Calculated properties

Task: estimate the r2SCAN+U result for Cs3GaNb4W4O24 [P1].
Answer: bulk modulus 103 GPa